Simulation summary

HfGeN₂O (#9) (-1.5% isotropic strain within the (001) plane) was studied in HSE06 (remark: doubtful), where its hole mass (harmonic mean over directions) equals 2.843 m_e.
WC (P63/mmc) was studied in r2SCAN, where its reflectance at 589 nm equals 57.00 %, its refractive index at 589 nm equals 3.877, its extinction coefficient at 589 nm equals 3.505, its refractive index at 193 nm equals 1.942 and its extinction coefficient at 193 nm equals 2.107.
Bi₄Pt₄Zr₂Hf (#5) was studied in r2SCAN, where its energy relative to the I-42m order equals 4.122 meV/atom.
BiPbSbB₂O₇ (#146) was studied in TASK, where its hole mass (harmonic mean over directions) equals 0.676 m_e.
Within PBEsol, CsRb2Ag3As2 (R-3m) (-4.5% biaxial strain in the (0001) plane, other dimensions held) is found to have a calculated smallest direct gap of 0.806 eV.
Pt₂MoSe₅Te (#8) (+1.5% uniaxial strain parallel to [010]) was studied in rev-vdW-DF2, where its energy relative to the unstrained cell equals 1.512 meV/atom and its uniaxial stress, positive in tension equals 1.454 GPa.
Within PBEsol+DMFT, CrPd2 (P21/m) (+1.2% biaxial strain in the (001) plane) is found to have a largest lasting moment of a d shell in the paramagnet of 4.079 μB and a largest instantaneous moment of a d shell of 4.209 μB.
Within HLE17, Cd4S2SeTe (P-4m2) is found to have a mean electron mass of 0.16 electron masses.
Sc6CoNi (Pmmm) (+2.4% uniaxial strain along [010]) was studied in PBEsol, where its lattice constant a equals 3.134 Å, its lattice constant b equals 6.470 Å, its lattice constant c equals 7.722 Å, its density equals 4.109 g/cm³, its mean distance to the nearest neighbour equals 2.795 Å and its shortest distance from Sc to its first shell of neighbours equals 2.677 Å.
Al₅Co₂Ta (#139) was studied in EAM (force field) (remark: doubtful: it relaxed to a cell whose proportions differ from the given one's by over 8%), where its lowest optical phonon at the zone centre (negative if imaginary) equals 92.45 cm⁻¹.
LuCu2O4 (I41/a) (-1% uniaxial strain along [001]) was studied in PBEsol, where its density of states within about 0.4 eV of the Fermi level equals 0.399 states/eV per atom, its spin polarisation near the Fermi level equals 27.37 %, its largest spin moment on one atom equals 0.230 μB, its energy relative to the unstrained cell equals 1.067 meV/atom and its uniaxial stress, positive in tension equals -3.182 GPa.
CaSrBa₂S₄ (#10) was studied in PET-MAD-S 1.6+D3(BJ) (machine-learned potential), where its bulk modulus equals 52 GPa.
In₅P₄Sb (#160) was studied in PET-OMat-S (machine-learned potential), where its shear modulus (Hill average) equals 26.02 GPa, its Young's modulus (Hill average) equals 66.71 GPa, its elastic constant C11 equals 88.67 GPa, its elastic constant C12 equals 32.75 GPa, its elastic constant C13 equals 28.76 GPa and its elastic constant C33 equals 100.8 GPa.
Within MACE-MPA-0 (machine-learned potential), ZnCd₃S₂Te₂ (#160) is found to have an elastic constant C44 of 13.52 GPa, a Poisson's ratio (Hill average) of 0.339, a longitudinal speed of sound in a polycrystal of 3.552 km/s, a transverse speed of sound in a polycrystal of 1.752 km/s and an elastic Debye temperature of 189.4 K.
Within r2SCAN, Mn₃STe₂ (#44) (remark: not the ground state) is found to have a largest spin moment on one atom of 4.492 μB.
In₂Co (#70) (-1.5% uniaxial strain parallel to [001]) was studied in r2SCAN, where its calculated band gap equals 0.00 eV.